First-principles data

With r2SCAN+rVV10, we obtain for perovskite CaTiO3 with 7 Zr for Ti in 8 formula units (one quasi-random cell, stress-free, space group P-1) (remark: not checked against measurements) a maximum atomic displacement of O relative to its ideal position of 0.69 angstrom.
With r2SCAN (VASP), we obtain for Zn on Ru's site at the intrinsic stacking fault on (111) in cubic Ru (space group Fm3̄m) a Bader charge of Zn at the site nearest the fault plane of 0.3 e, a d_min(Zn–Ru) at the site closest to the fault plane of 2.683 angstrom, an off-site shift Δr(Zn) at the site closest to the fault of 0.06 angstrom, a Q_Bader(Zn), far from the fault of 0.3 e, a distance from Zn to its nearest Ru neighbor in the bulk-like region far from the fault of 2.717 angstrom and an off-site shift Δr(Zn) at a site remote from the fault of 0.00 angstrom.
With r²SCAN, we obtain for V_O containing one H in amorphous In_2Ga_1Zn_2O_x (H sitting 1.54 Å from the Ga it is bonded to, first O neighbour of H at 2.49 Å, defect in the +1 charge state) (remark: a learned potential made the glass; this method's wavenumbers just missed their lab check) a maximum harmonic vibrational wavenumber of H of 1991 cm⁻¹ and a Bader charge of the hydrogen atom of -0.40 e.
Calculations on thermal ALD of Ni2Si on Ni-terminated δ-Ni2Si(100) (axes b < a < c) from Ni(iPr-amd)2, then SiH4, then H2 (doses: 10 Pa for 2 s then 100 Pa for 10 s then 100 Pa for 10 s, with 5 s purges, iPr-amd: N,N'-diisopropylacetamidinate) with a mean-field microkinetic model on optB88-vdW//rev-vdW-DF2 (worse than guessing on published processes) (remark: this model missed its lab check; growth from the precursor alone may be false; the model has no sink for the precursor's carbon, so any that stays limits growth; saturation is unsure, as dense layers rebuild the surface; unlimited, CVD-like growth from an endless supply of gas, off the film's composition, with solid C favoured; the precursor alone deposits more if its residues can form a compound) yield a net per-cycle Ni growth at 300 °C of 130 atoms/nm² and a net per-cycle Si growth at 300 °C of 260 atoms/nm².
Calculations on the band of the antisymmetric deformation of CH3 bonded to C (mixed with the antisymmetric deformation of CH3 bonded to N; scissor of CH2 bonded to C and N; 8 modes per cell) at the reacting site after the step Hf(NEtMe)4 → Hf(NEtMe)3* + NEtMe* on adsorbate-free Si(100) with tilted dimers in a p(2×2) arrangement (lateral cell size 1.2 nm²) with rev-vdW-DF2 (remark: not checked against measurements; the product may have lower forms) yield an integrated IR absorption intensity per cell, polarised along the surface normal of 1.5 km/mol.
Calculations on one Zn atom on a free-standing pristine MoSe₂ monolayer with the trigonal prismatic 1H structure with HSE06+rVV10 on r2SCAN+rVV10 geometries (remark: the same calculation in r2SCAN+rVV10 missed its lab check) yield an adsorption energy at the most stable site, relative to the isolated atom (positive = bound) of 0.23 eV and an E_TS − E_free atom for penetration through the sheet of 3.06 eV.
With RPBE//r2SCAN+rVV10, we obtain for the reaction Ti* + HfCl4(g) → [1 Hf in Ti's place]* + TiCl4(g) at a top Ti atom (originally bonded to 5 O) on bare anatase TiO₂(101) surface (lateral cell area of 1.55 nm²) (remark: not checked against measurements) a reaction energy for the conversion step of 0.30 eV.
Calculations on the reaction SiH3Me → SiH2Me* + H* (opening one of the surface's Si-Ge bonds; SiH3Me = methylsilane) on H-terminated Si₀.₅Ge₀.₅(100)-(2×1) (one H per dimer atom) (at a gas pressure of 10 Pa, in a 1.22 nm² simulation cell) with transition-state theory on HSE06-D3(BJ)//r2SCAN+rVV10 (remark: r2SCAN+rVV10 missed its lab check on sticking probabilities; one random arrangement of the alloy; with estimated vibrations) yield an Arrhenius activation energy E_a with the adsorbed state as initial state, T = 250 °C of 2.00 eV, a lg(k/s⁻¹) for the reaction starting from the adsorbed state, 250 °C of -6.4, a log10 of the reverse rate constant in s⁻¹ at 250 °C of -6.9 and a log10 of the reaction probability per impingement at T = 250 °C of -18.7.
Calculations on the band of the bend of OH bonded to two Al (the 6th highest in wavenumber of 6 such; one mode per cell) on a-Al₂O₃ surface at a coverage of 7.2 OH/nm² (lateral cell size 1.1 nm²) with rev-vdW-DF2 (remark: not checked against measurements; one small patch, and a learned potential made the glass) yield an integrated IR absorption intensity per cell, polarised along the surface normal of 44 km/mol.
With LDA on r2SCAN geometries, we obtain for the antiphase boundary on (110) in cubic CdSe (space group F4̄3m) (with an in-plane translation away from the ideal structure) (remark: not checked against measurements) a fault energy per unit area of 1338 mJ/m².
Calculations on Ba-doped polar orthorhombic ZrO₂ (Pca2₁) with Ba on 3.12% of cation sites and charge-compensating vacancies on 1.56% of O sites (in-plane cell vectors of the polar phase's (001) plane scaled by -1% biaxial strain, own orientation of lowest energy, one special quasi-random Zr₃₁BaO₆₃ cell) with r²SCAN (remark: not checked against measurements) yield a shortest edge length of the pseudo-cubic unit cell of 5.024 angstrom, a length of the middle pseudocubic axis of 5.157 angstrom and a max(a_pc, b_pc, c_pc) of 5.255 angstrom.
Calculations on the gas-phase reaction AuMe3(PMe3) + H2O → AuMe2(OH)(PMe3) + CH4 with transition-state theory on r2SCAN-D4//PBE0-D3(BJ) (remark: not checked against measurements; the barrier from the reactants' complex may be much higher) yield a log10(k′/s⁻¹), with k′ the pseudo-first-order rate constant at 100 Pa co-reactant and 200 °C of -10.3, a log10(k′/s⁻¹), with k′ the pseudo-first-order rate constant at 100 Pa co-reactant and 300 °C of -8.0 and a log10(k′/s⁻¹), with k′ the pseudo-first-order rate constant at 100 Pa co-reactant and 400 °C of -6.4.
With ωB97M-V//ωB97X-D3(BJ), we obtain for electron-impact cracking of RuO₂H gas to Ru(O)H⁺ + O + 2e⁻ (remark: not checked against measurements; unsure, as CCSD(T) disagrees; a ground state's spin is unsure) a thermochemical threshold E_th(0 K) of 13.90 eV.
Calculations on an In atom (bonded to 6 O; 3.94 Å from the defect) at an O vacancy holding one H (charge +1; as H on metal; the missing O was bonded to 1 Ga and 2 Zn; nearest metals Ga at 1.5 Å, Zn at 2.0 Å, Zn at 2.6 Å, Ga at 2.9 Å and Ga at 2.9 Å) in amorphous InGaZnO4 (cooled at 3 K/ps) with HSE06 on r2SCAN geometries (remark: such values missed their lab check, which had only other elements; a learned potential made the glass; includes a lasting rearrangement of the glass) yield a ¹¹⁵In C_Q of -267 MHz.
Calculations on the band of the rock of CH3 bonded to Si (the highest in wavenumber of 4 such; 2 modes per cell) at the reacting site after the step N-H* + SiMe3(NMe2) → N-SiMe2(NMe2)* + CH4 on (0001)-oriented β-Si₃N₄ with 6.0 NH₂ and 6.0 NH surface species per nm² (lateral cell size 1.5 nm²) with GGA-PBEsol (remark: not checked against measurements; the product may have lower forms) yield an integrated IR absorption intensity per cell, polarised along the surface normal of 13 km/mol.
With PBE0-D3(BJ), we obtain for the gas-phase reaction AlH2(CF3) → AlH + CHF3 (remark: not checked against measurements) a ΔH(298 K) of reaction of 93.2 kJ mol⁻¹ and a ΔS_rxn at 298 K and 1 bar of 112 J/(mol K).
With ωB97X-D3(BJ), we obtain for the AlH(CH₃)I···Al(CH₃)I₂ product complex formed by gas-phase ligand exchange between AlH(CH₃)₂ and AlI₃ (singlet spin state) a MBO of the extra H–Al bond between the two reactants of 0.47 and a Hirshfeld group charge Q of the atoms originating from the first reactant of -0.04 e.
Calculations on the reaction [CH3S]* + Ru(tmm)(CO)3 → [CH3S]Ru(tmm)(CO)2* + CO (Ru(tmm)(CO)3 = tricarbonyl(trimethylenemethane)ruthenium) at a full inhibitor layer of methanethiol (bound by MeSH → CH3S* + ½ H2; 6.1 per nm²), less one molecule per cell, on bare Cu(111) surface (at a gas pressure of 10 Pa, in a 1.48 nm² simulation cell) with transition-state theory on r2SCAN+rVV10 (remark: not checked against measurements; an unconfirmed saddle; the separated products may be too high; with estimated vibrations) yield a lg(r_net / s⁻¹) per site, competing pathways excluded, T = 150 °C of -10.3, a lg(r_net / s⁻¹) per site, competing pathways excluded, T = 250 °C of -8.4 and a lg(r_net / s⁻¹) per site, competing pathways excluded, T = 350 °C of -7.2.
Calculations on dissociative electron capture by gaseous CF₃CO to give CF₃C⁻ and atomic oxygen (parent molecule: trifluoroacetyl radical) with r2SCAN-D4//ωB97X-D3(BJ) (remark: not checked against measurements) yield a thermochemical threshold E_th(0 K) of 5.47 eV.
With r²SCAN, we obtain for an O atom (bonded to 2 In and 1 Zn; 3.65 Å from the defect) at interstitial H (charge +1; as a hydroxyl; nearest metals In at 2.6 Å, In at 2.6 Å, In at 2.7 Å, In at 3.1 Å and In at 3.3 Å) in amorphous indium gallium zinc oxide with an atomic ratio of In:Ga:Zn = 3:1:2 (remark: not checked against measurements; a learned potential made the glass; without the cell's charged background, about 0.2 eV higher per unit of positive charge; with the core hole its sign may differ) an O 1s binding energy shift in the initial-state approximation, relative to the O mean in the pristine film of -0.31 eV and a ΔE_B(O 1s, initial state) with respect to the same site in the defect-free cell of -0.02 eV.
Calculations on substitutional Er on the Zr site in triclinic ordered Hf₀.₅Zr₀.₅O₂ (space group P1̄) (ordered alloy) with r2SCAN with HSE06 band edges (remark: this method missed its lab check) yield a maximum stable charge state of 1 e and a minimum stable charge state of -1 e.
With rev-vdW-DF2, we obtain for the reaction CHCHCHCHCHCHCCH* → CHCHCHCHCCH* + C2H2* on Al-terminated θ-CuAl2(001) (remark: this method missed its lab check; the surface itself rearranges) an activation energy from the adsorbed reactant of 1.65 eV.
Calculations on a Ga atom (bonded to 1 O at 1.90 Å and 3 N at 1.92 to 1.95 Å; 0.9 Å into the GaN from the interface at the Ga face (0001) of GaN) in a stack of Al₂SiO₅ film on the GaN(0001) substrate with r2SCAN ΔSCF on HSE06 geometries (remark: atoms' shifts narrowly missed their lab check; one small model of the interface) yield a gallium 2p binding energy minus its average over the interior of the GaN of 0.23 eV.
With GGA-PBEsol, we obtain for Mg-substituted ZnO in the layered hexagonal phase, kept flat, with Mg at 16.7% cation-site occupancy (in-plane lattice fixed to that of wurtzite (0001) at -2% biaxial strain, one Zn₄₀Mg₈O₄₈ special quasirandom structure) (remark: not checked against measurements) a cell parameter a of 3.172 angstrom and a cell length c of 5.279 angstrom.